Calculated properties

amorphous Ta2O5 with 4.7 OH/nm², reaction O-Zr(NMe2)3* + H2O → O-Zr(NMe2)2(OH)* + HNMe2 (co-reactant's ligand exchange; following O-H* + Zr(NMe2)4 → O-Zr(NMe2)3* + HNMe2; the grafted Zr is bonded to two O and one OH of the surface), 1.27 nm² cell
functional: r2SCAN+rVV10
remark: one patch of a glass that a learned potential made; the reference surface relaxed to a lower form; the starting fragment isn't quite the equation's
Bader charge of reacting Zr (TS): 2.57 e
Bader charge of reacting N (TS): -1.22 e
Bader charge of reacting O (TS): -1.23 e
Bader charge of reacting H (TS): 0.60 e

amorphous form of InGaZnO4, Zn atom (neighbours O at 1.91, 1.97, 1.98 and 2.02 Å; nearest metal Zn at 2.98 Å; 3.57 Å from the defect) at an O vacancy holding one H (charge 0; as H on metal; the missing O was bonded to 2 Ga and 2 Zn; nearest metals Zn at 1.7 Å, Zn at 2.0 Å, Ga at 2.2 Å, Ga at 2.4 Å and Zn at 3.4 Å)
functional: HSE06 on r2SCAN geometries
remark: not checked against measurements; a learned potential made the glass; the isotropic part lacks core polarization; this form is never the stable one in HSE06
Fermi contact term a_iso for ⁶⁷Zn: 11.8 MHz
smallest-magnitude principal value of the ⁶⁷Zn hyperfine tensor: 10.6 MHz
intermediate-magnitude ⁶⁷Zn A-tensor principal component: 11.1 MHz
principal value of A(⁶⁷Zn) with the largest magnitude: 13.6 MHz

ordered Hf0.5Zr0.5O2 in #2, Se dopant on an O site (SeO), an ordered alloy, on the 2i site with 1 Hf + 2 Zr + 1 O neighbours at a mean 2.20 Å
functional: HSE06
remark: this charge state isn't settled
d_min(Se–Hf), q = 0: 2.46 Å
off-centre displacement of the Se atom at charge 0: 0.85 Å
d_min(Se–Hf), q = -2: 2.46 Å
off-centre displacement of the Se atom at charge -2: 1.27 Å

gas-phase ion-pair formation e⁻ + SiCl(NMe2)3 → SiCl(NMe2)2⁻ + NMe2⁺ (rearranged) + e⁻
functional: PBE0-D3(BJ)//ωB97X-D3(BJ)
remark: not checked against measurements
thermochemical threshold at 0 K: 8.38 eV

clean Ru(0001), band of the bend of CH bonded to two C and O (2 modes per cell) at the reacting site after the step AlMe2(OiPr) → AlMe(OiPr)* + Me*, 1.0 nm² cell
functional: r2SCAN+rVV10
remark: not checked against measurements; the product may have lower forms
infrared band strength per cell for out-of-plane polarisation: 3.4 km/mol

monoclinic ZrO2 in P21/c, N on O's site next to N on O's site, charge +2, spin 1, on the O site with 3 Zr at a mean 2.09 Å and the O site with 3 Zr at a mean 2.09 Å, about C1 symmetry, nucleus: O with 3 Zr at 2.04 to 2.14 Å, 3.29 Å from the atom with the most spin
functional: HSE06
remark: the ground state is unsure
¹⁷O A-tensor eigenvalue of smallest magnitude: -1.54 MHz
intermediate-magnitude principal value of the ¹⁷O hyperfine tensor: -1.65 MHz
¹⁷O A-tensor eigenvalue of largest magnitude: -7.34 MHz
core correction A1c to the ¹⁷O Fermi-contact hyperfine coupling: 1.41 MHz

gaseous HfO2, name: hafnium dioxide
functional: r2SCAN-D4//ωB97X-D3(BJ)
EA (adiabatic): 2.08 eV

Si dangling bond back-bonded to three O atoms near the interface of SiO2 on Si0.5Ge0.5(001) strained to Si, 3.6 Å into the amorphous SiO2 from interface 2, total charge 0, reaction: Si-F + H2O → Si-OH + HF
functional: HISS
remark: one path at one site in one model; not checked against measurements
forward activation energy: 1.40 eV

aqueous conversion of [Pb(C3H4N2)2(H2O)4]²⁺ (distorted pentagonal pyramidal, singlet, ligand bound by 2 ring N, protonated at ring N ×2) to [Pb(C3H4N2)2(H2O)2]²⁺ (seesaw, singlet, ligand bound by 2 ring N, protonated at ring N ×2), balanced by liquid water; ligand, in any protonation state: pyrazole
functional: LC-ωPBE-D3(BJ)/SMD//B3LYP-D4 with no outer waters
remark: not checked against measurements
standard free energy change ΔG° at 25 °C: -19.6 kJ mol⁻¹

gaseous VI3, name: vanadium triiodide
functional: binary-encounter-Bethe (BEB) theory on G0W0 levels//ωB97X-D3(BJ)
remark: not checked against measurements
peak total electron-impact ionisation cross-section: 19.7 Å²
electron energy at the peak of the ionisation cross section: 57 eV

α-cristobalite SiO2 cut along the (101) plane and hydroxylated to 4.9 Q³ Si–OH groups per nm², etch step (*NH)Si(CH3)3 + HF(g) → *NH2 + SiF(CH3)3(g) (HF breaking the last Si-N back bond), 1.63 nm² cell
functional: r2SCAN+rVV10
remark: this method missed its lab check on barriers; a higher saddle may lie on the way; the saddle covers only a later part of the step
energy barrier from the adsorbed reactants to the transition state: 0.55 eV
ETS (relative to separated reactants): -0.32 eV
effective barrier (largest energy rise from an earlier to a later state along the pathway, including desorption): 0.55 eV

reaction Ru(C6H6)(chd)* → Ru(cyclo[CCHCHCHCHCH])(chd)* + H* on Al/Ru-terminated RuAl(110), chd: 1,3-cyclohexadiene
functional: rev-vdW-DF2
length of the breaking C-H bond in the transition state: 1.53 Å
abs(ν_imag) at the TS, rigid slab: 729 cm⁻¹
Bader charge on the adsorbate in the transition state (net): -0.24 e
zero-point energy contribution to the forward activation barrier: -0.19 eV

wurtzite AlN in P63mc, Li on Al's site, net spin 3 μB at charge +1 and 2 μB at charge 0, in a metastable form at charge 0
functional: HISS + one-dimensional multiphonon theory with HSE06 coupling
remark: the spin is unsure; such values missed their lab check badly, and real capture can be far faster
σp(T = 300 K) for direct multiphonon capture of a hole at a defect of charge 0: 1.6e-14 cm²

HfN (hafnium nitride) in #225, freestanding 0.62-nm-diameter nanowire oriented along the [100] direction, 12 atoms per repeat, as Hf6N6
functional: r2SCAN
average bond length change upon relaxation from the ideal cut: -1.7 %
max. NW cross-sectional width (nucleus to nucleus): 4.9 Å

gaseous InCl2(NiPr2), name: dichloro(diisopropylamido)indium
functional: binary-encounter-Bethe (BEB) theory on G0W0 levels//ωB97X-D3(BJ)
remark: not checked against measurements
electron energy at the peak of the ionisation cross section: 74 eV

clean rutile SnO2 (110) surface, ordered monolayer of the carboxylic acid C13H23F3O2 (R-COOH → RCOO* + H*, R = 12,12,12-trifluorododecyl, H* on a surface anion), 3.11 molecules per nm², 2 per cell
functional: rev-vdW-DF2
remark: this kind of calculation missed its lab check; sensitive to the slab's thickness
ML thickness (top atom of uncoated substrate to top atom of film, leaving out H): 11.7 Å

Ta-for-Ru substitution in amorphous Ru72B28, mean over sites
functional: r2SCAN
remark: not checked against measurements; a learned potential made the glass; some hops differ from the host atom's; only 2 sites gave a value; sites were chosen for an easy hop of the host's atom
E_bind to an adjacent Ru vacancy (> 0 for attraction): 0.22 eV

amorphous 2:1:2 indium-gallium-zinc oxide, In atom (bonded to 6 O; to 5 O without the defect; 3.85 Å from the defect) at an O vacancy with one H 2.9 Å away (charge -1; as H on metal; the missing O was bonded to 2 Ga and 1 Zn; the metals nearest to the vacant site are In at 2.1 Å, In at 2.1 Å, Zn at 2.2 Å, Zn at 3.3 Å and Ga at 3.4 Å)
functional: LAK on r2SCAN geometries
remark: such values missed their lab check, which had only other elements; a learned potential made the glass; it may ionize in a larger cell; metals trap two of the electrons, and in HSE06 such forms are almost never as stable as charge +1; includes a lasting rearrangement of the glass
C_Q(¹¹⁵In): -112 MHz

amorphous 4:1:1 indium-gallium-zinc oxide, In atom (bonded to 5 O; 3.44 Å from the defect) at interstitial H (charge +1; as a hydroxyl; nearest metals Zn at 2.3 Å, Ga at 2.5 Å, In at 2.6 Å, In at 3.4 Å and In at 3.4 Å)
functional: r2SCAN
remark: such values missed their lab check, which had only other elements; a learned potential made the glass; includes a lasting rearrangement of the glass
C_Q(¹¹⁵In): 247 MHz
EFG tensor asymmetry: 0.04

GaP (gallium phosphide), vacant Ga site (VGa), net spin 3 μB at charge 0 and 2 μB at charge -1
functional: HSE06
remark: the spin is unsure; such values missed their lab check
emission FWHM at 0 K for electron capture in charge state 0: 0.17 eV
PL band width W(0 K) for hole capture by the -1 state: 0.14 eV

GaAl7N8 in Cm, Pt on Ga's site, an ordered alloy
functional: DD-RSH-CAM
remark: spin-orbit coupling matters here, and is left out; less sure for a partly filled d or f shell
trap level Et − Ev (2+/+): 0.96 eV
trap depth Ec − Et (2+/+): 5.03 eV
trap level Et − Ev (+/0): 1.89 eV
trap depth Ec − Et (+/0): 4.10 eV
trap level Et − Ev (0/−): 3.35 eV
trap depth Ec − Et (0/−): 2.64 eV

MgO (magnesium oxide), Ar interstitial migration, path: the lowest for long-range travel, charge 0
functional: HSE06
remark: a rival form or path lies close; not checked against measurements
minimum eigenvalue of ΔPij = Pij(saddle) − ⟨Pij(ground state)⟩, averaged over orientations, P being the elastic dipole tensor (positive for expansion): -22.2 eV
second-largest eigenvalue of the migration dipole tensor P_sad − ⟨Pgs⟩, ground state averaged over its orientations, positive sign for dilation: 9.1 eV
largest eigenvalue of ΔPij = Pij(saddle) − ⟨Pij(ground state)⟩ averaged over orientations (positive for lattice expansion): 17.1 eV

SiH3Cl* → SiH2Cl* + H* on Si-terminated RhSi(011) (MnP type, b < a < c) with 8.8 Cl nm⁻² preadsorbed, 1.58 nm² cell
functional: harmonic transition-state theory on RPBE//rev-vdW-DF2
remark: the layer rearranges into a higher form than its reference, and a lower one may exist; an adsorbed state may be short-lived
log10(k_rev/s⁻¹) at 300 °C, per site at unit coverages: 3.2

otherwise H-covered Ge(111), reaction CH3* + H* → CH4(g) (recombinative desorption) at two neighbouring top atoms (Ge-CH3 and Sn-H), 1.25 nm² cell
functional: HSE06-D3(BJ)//r2SCAN+rVV10
remark: not checked against measurements
reaction energy to the separated products: 0.95 eV
reaction energy to the adsorbed products, before desorption: 0.72 eV
energy required to desorb the gaseous product: 0.23 eV

(0001) face of wurtzite-structure ZnO after hydroxylation, carrying 5.6 OH bridges per nm², Si atom (bonded to 2 H and 2 Cl, and to O of the surface) of intact adsorbed SiH2Cl2, coverage 0.92 per nm²
functional: PBEsol ΔSCF on r2SCAN+rVV10 geometries
remark: its lab check passed, but had no case like this; the slab has an unscreened polarization field; the slab's own field lowers the top's lines by roughly 0.2 eV against the substrate's; at best metastable, as a reacted form is lower; a bond of the surface opens
EB(Si 2p3/2) (adsorbate-free surface E_vac = 0, calibrated to one experimental line): 105.13 eV

layered hexagonal (held flat) Zn0.67Mg0.33O with Y on 12.5% of the cation sites and compensating vacancies on 6.25% of the cation sites, stress-free, one quasi-random Zn23Mg16Y6O48 cell
functional: r2SCAN+rVV10
average Bader charge per Zn atom: 1.29 e
average Bader charge per Mg atom: 1.74 e
average Bader charge per Y atom: 2.15 e
average Bader charge per O atom: -1.47 e

MgCp2 adsorbed on aminated monoclinic HfO2(001), with 3.8 bridging NH2 and 3.8 bridging OH per nm², coverage 0.95 per nm², intact
functional: RPBE-D3//r2SCAN+rVV10
remark: not checked against measurements; partly dissociated, with a bond stretched by over 18%; the surface is metastable, as it has a lower form
adsorption energy, defined as E(adsorbate/surface) − E(surface) − E(free adsorbate): -0.99 eV

TiN (titanium nitride) in #225, ordered alloy with Ir substituting for 1 of 8 Ti atoms, neutral Ti7IrN8 cell of symmetry Fm-3m, in tension along [100], other stresses relaxed
functional: r2SCAN
Ir-N bond length (most elongated bond of this type) under a tensile strain of 0%: 2.174 Å
Ir-N bond length (most elongated bond of this type) under a tensile strain of 1%: 2.211 Å
Ir-N bond length (most elongated bond of this type) under a tensile strain of 1.75%: 2.257 Å
Ir-N bond length (most elongated bond of this type) under a tensile strain of 2.5%: 2.313 Å
Ir-N bond length (most elongated bond of this type) under a tensile strain of 5%: 2.456 Å
Ir-N bond length (most elongated bond of this type) under a tensile strain of 7.5%: 2.573 Å

amorphous Ga-Zn oxide (Ga:Zn = 2:1), Zn atom (with a share of the trapped electrons; neighbours O at 1.99 and 2.04 Å; nearest metal Zn at 2.38 Å; 2.75 Å from the defect) at interstitial H (charge -1; as a hydroxyl; nearest metals Ga at 2.4 Å, Zn at 2.6 Å, Zn at 2.7 Å, Zn at 3.1 Å and Ga at 3.2 Å)
functional: r2SCAN ΔSCF
remark: not checked against measurements; a learned potential made the glass; metals trap two of the electrons; without the cell's charged background, about 0.2 eV higher per unit of positive charge
Zn 2p binding energy relative to the average for zinc in the defect-free film: 0.05 eV

amorphous Ga-Zn oxide (Ga:Zn = 1:2), O atom (bonded to 2 Ga and 2 Zn; 2.69 Å from the defect) at an O vacancy (charge +2; the missing O was bonded to 1 Ga and 3 Zn; nearest metals Zn at 2.1 Å, Ga at 2.3 Å, Zn at 2.5 Å, Zn at 2.7 Å and Zn at 2.9 Å)
functional: r2SCAN
remark: such values missed their lab check; a learned potential made the glass; includes a lasting rearrangement of the glass
¹⁷O quadrupole coupling constant (C_Q): 1.76 MHz
EFG tensor asymmetry: 0.88

Si, Te–Zn complex (TeSi–ZnSi), in its lowest form at each charge
functional: DD-r2SCAN
Ω_rel for q = +1 with EF at the valence-band maximum: 14.6 Å3
V_rel (q = +1, EF = CBM): 11.9 Å3
lower bound over defect orientations of the formation energy change per unit tensile biaxial strain in the (001) plane, charge +1, Fermi level at VBM: -142 meV/%
largest (most positive) strain derivative of the formation energy among defect orientations, (001) biaxial tension, charge state +1, Fermi level at the valence band maximum: -100 meV/%
rate of change of the formation energy with uniaxial-stress tensile strain along [110], q = +1, Fermi energy at the valence band edge, lowest value over orientations: -88 meV/%
formation energy change per unit tensile strain under [110] uniaxial stress, highest value over orientations, q = +1, EF at the valence band maximum: -25 meV/%

proton-transfer transition state of the gas-phase ligand exchange PtCl2(CO)2 + (CH3)2NNH2 → Pt(CH3N(CH3)NH)Cl(CO)2 + HCl, singlet path
functional: ωB97X-D3(BJ)
unsigned imaginary frequency νi: 109 cm⁻¹
total Hirshfeld charge of the reactant 1 fragment: -0.07 e